DFT results

DFT (r2SCAN) gives La₄Zn₂GaAl [R-3m, rhombohedral] a colour CIELAB (L*) of 82, a colour CIELAB (a*) of -3, a colour CIELAB (b*) of -2 and a colour CIELAB (C*) of 4.